Computed values

C substituting for S (site 1 of 3) in AgCu2PS4 (space group Pmn21) (1 in 16) was studied in HSE06 hybrid DFT, where its calculated widest band gap in the vicinity of the Fermi level equals 1.286 eV, its calculated HOMO-LUMO gap equals 0.893 eV, its M_tot per cell equals 2 μB and its largest atomic spin magnetic moment equals 0.554 μB.

Within HSE06 hybrid DFT, Bi3SbW2O12 (space group Cm) (remark: doubtful: it includes the strain energy of another functional's geometry) is found to have a mixing energy relative to Bi2WO6 and Sb2WO6 in the C2/m structure of 3.446 meV atom⁻¹.

Within DFT (PBEsol), a neutral selenium vacancy defect in MnNiSe2 (space group P-3m1, No. 164) (36-atom supercell) is found to have a density of states within about 0.4 eV of the Fermi energy of 0.573 states/eV per atom, a near-E_F spin polarization of 12.56 %, a M_tot per cell of 28.59 μB and a largest atomic spin magnetic moment of 3.592 μB.

Aluminum replacing gallium in pyroxene-type BiGaO3 (dopant: Al, 12.5%) was studied in HSE06 hybrid DFT, where its lattice parameter along the a axis equals 5.429 Å, its length of lattice vector b equals 5.113 Å, its lattice parameter c equals 10.04 Å, its average distance from the dopant site to its 4 nearest neighbors equals 1.787 Å and its ΔV/V (per-atom volumes) equals -0.577 %.

the YRu2CP (100) surface (space group Cmcm, No. 63) (3.7 Å slab) was studied in HSE06 hybrid DFT, where its density of states within about 0.2 eV of the Fermi energy equals 0.325 states/eV per atom.

GeTe (space group R-3m, No. 166) was studied in SCAN+rVV10, where its density of states within about 0.4 eV of the Fermi energy equals 0.093 states/eV per atom.

A neutral nitrogen vacancy defect (site 2 of 7) in YSc5InN7 (space group R3m, No. 160) (42-atom supercell) was studied in HSE06 hybrid DFT (remark: doubtful), where its calculated widest band gap in the vicinity of the Fermi level equals 0.480 eV.

LaBiO2Te (space group Fmm2, No. 42) was studied in MACE-MPA-0 (machine-learned potential), where its elastic constant C44 equals 8.29 GPa, its Poisson's ratio (Hill) equals 0.363, its polycrystalline longitudinal sound velocity equals 3.674 km s⁻¹, its aggregate shear-wave velocity V_S equals 1.703 km s⁻¹ and its elastic-constant Debye temperature T_D equals 205.1 K.